Compound; Symmetry; Functional; Result; experiment
ordered HfSn₀.₅Si₀.₅; Pmma, #51; r2SCAN meta-GGA; "density 10.64 g/cm³; energy above competing phases 179 meV/atom; cohesive energy 5.64 eV/atom; states at Fermi level 0.37 per eV per atom"; -
Pd(SeO₃)₂; P2₁/c, #14; r2SCAN+rVV10; "density 4.96 g/cm³; energy above competing phases 35 meV/atom; cohesive energy 3.68 eV/atom"; -
W₆Re₂AuC₇; P-6m2, #187; r2SCAN meta-GGA; "density 16.46 g/cm³; cohesive energy 7.54 eV/atom; states at Fermi level 0.247 per eV per atom"; -
BiS2; C2/m; vdW-DF-cx; "density 6.50 g/cm³; energy above competing phases 3 meV/atom"; -
Li₄Zn₅Ga₂SiAs₈; P-42m, #111; r2SCAN meta-GGA; "density 4.84 g/cm³; energy above competing phases 41 meV/atom; cohesive energy 2.83 eV/atom"; -
FeNiP; Pnma, #62; r2SCAN meta-GGA; "density 7.25 g/cm³; energy above competing phases -11 meV/atom; cohesive energy 4.67 eV/atom; states at Fermi level 0.25 per eV per atom"; -
delta-Pd₂Al₃; -; r2SCAN meta-GGA; "density 6.14 g/cm³; energy above competing phases -43 meV/atom; cohesive energy 4.60 eV/atom; states at Fermi level 0.22 per eV per atom"; density 6.132 g/cm³ (X-ray)
Fe₃B₄; Immm, #71; r2SCAN meta-GGA; "density 6.47 g/cm³; energy above competing phases 71 meV/atom; cohesive energy 5.68 eV/atom; states at Fermi level 0.26 per eV per atom"; -